Calculated properties

Compound & Space group & Functional & Result & experiment \\
\hline
Na4PdF2 & I4/mmm & r2SCAN & density 3.44 g/cm³; energy above competing phases 91 meV/atom; cohesive energy 3.09 eV/atom; states at Fermi level 0.13 per eV per atom & - \\
PbLi2GeS4 & I-42m & r²SCAN+rVV10 & density 4.25 g/cm³; energy above competing phases -20 meV/atom; cohesive energy 3.80 eV/atom & density = 4.244 g/cm³ (tetragonal, 173 K, calculated from X-ray cell) \\
CuTeSe & Pmn21 & r²SCAN+rVV10 & density 6.86 g/cm³; cohesive energy 3.20 eV/atom; states at Fermi level 0.46 per eV per atom & - \\
NiSrNa3Ge & P4/nmm & r2SCAN & density 2.61 g/cm³; energy above competing phases 26 meV/atom; cohesive energy 2.51 eV/atom; states at Fermi level 0.46 per eV per atom & - \\
TaSn2GaO6 & R3 & r²SCAN+rVV10 & density 6.19 g/cm³; energy above competing phases 74 meV/atom; cohesive energy 5.70 eV/atom & - \\
Cu2NaS2 & P42/m & r²SCAN+rVV10 & density 3.60 g/cm³; cohesive energy 3.66 eV/atom; states at Fermi level 0.325 per eV per atom & - \\
strontium chlorite & Cm & r2SCAN & density 3.24 g/cm³; cohesive energy 3.09 eV/atom & Sr(ClO2)2 (phase not stated): density = 3.23 g/cm³ (298 K) \\
SiP2OF2 & P1 & r²SCAN+rVV10 & density 2.23 g/cm³; cohesive energy 4.91 eV/atom & - \\